Calculated properties

Task: estimate the r2SCAN+rVV10 result for initially bare α-MoO3(010), after adsorbing 10.8 HBr per nm² (1.29 nm² cell) (remark: a rebuilt layer, which a real surface needn't reach; from a provisional projection; the slab may be too thin).
Answer: mean ICOHP of the intact back bonds to Mo before the modification (surface O bonded to 1 H of the added atoms) -5.22 eV and mean ICOHP of the intact back bonds to Mo after the modification (surface O bonded to 1 H of the added atoms) -4.94 eV